Calculated properties

GGA-PBEsol run on MnAs2F12, neutral fluorine vacancy (V(F)) (site 5 of 6) in a sheet, cell size N_atoms = 45 (remark: doubtful) finished: vacuum work function = 7.2 eV
LDA run on monoclinic CaTiGe2O7 (space group C2, #5), nitrogen substituting for oxygen (N(O)) (site 2 of 4), 1-in-21 replacement finished: total spin moment per cell = 1 Bohr magnetons, highest spin moment of any atom = 0.892 Bohr magnetons
MS0 run on tetragonal ZrAuGa2 (space group P4/mmm, #123) finished: mean density of states in a window of roughly ±0.4 eV centred on EF = 0.367 states/eV per atom
HSEsol run on (010) orthorhombic Sr3SeTe2 surface (space group Immm, #71), film thickness 13.0 Å finished: electron affinity (EA) = 2.4 eV
HSE run on (10-10) rhombohedral Pt2AuCu surface (space group R-3m, #166), film thickness 8.0 Å finished: calculated Eg = 0.0 eV
HISS run on (100) monoclinic Na4GaI5 surface (space group C2/m, #12), film thickness 13.1 Å (remark: doubtful: it includes the strain energy of another functional's geometry) finished: surface energy γ = 0.3 J/m²
LDA run on tetragonal TiTe4 (space group P4/mcc, #124) finished: E_f = -0.4 eV atom⁻¹
TM run on Nb2GaC MAX phase (space group P63/mmc, #194), chlorine substituting for carbon (Cl(C)), 1-in-8 replacement (remark: doubtful: it includes the strain energy of another functional's geometry) finished: substitution energy E_sub = 4.0 eV
HISS run on (100) tetragonal Ti2Pd2In surface (space group P4/mbm, #127), film thickness 3.7 Å finished: calculated Eg = 0.0 eV
GGA-PBEsol run on Ti3Fe5RuSi3 (space group Imm2) finished: Voigt–Reuss–Hill shear modulus = 151.3 GPa, Young's modulus (Voigt–Reuss–Hill average) = 378.3 GPa, polycrystalline Poisson's ratio ν (Hill average) = 0.250, polycrystalline longitudinal sound velocity = 7.874 km s⁻¹, vt (polycrystal) = 4.548 km s⁻¹, θD from elastic constants = 665.9 K
HSE06+D3(BJ) run on Nb2Mo3S7Se3 (space group Cm), neutral Nb-on-Mo antisite (next to 3 S and 3 Se), 45-atom cell, from the pure elements (remark: doubtful: it includes the strain energy of another functional's geometry) finished: E_f = -0.7 eV
r²SCAN run on D019 MoIr3, copper substituting for iridium (Cu(Ir)), 1-in-18 replacement finished: unit cell dimension a = 5.492 Å, unit-cell parameter c = 4.383 Å, mean distance between the dopant and its 12 nearest neighbours = 2.720 Å, volume change per atom = -0.489 %